[r²SCAN] normal spinel Al2MgO4, point defect Si_{Mg} (remark: this charge state isn't settled): nearest-neighbor Si-O distance (charge state +2) = 1.67 Å, distance of the Si atom from the lattice site, charge +2 = 0.00 Å, nearest-neighbor Si-O distance (charge state +1) = 1.79 Å, distance of the Si atom from the lattice site, charge +1 = 0.24 Å, nearest-neighbor Si-O distance (charge state 0) = 1.78 Å, distance of the Si atom from the lattice site, charge 0 = 0.90 Å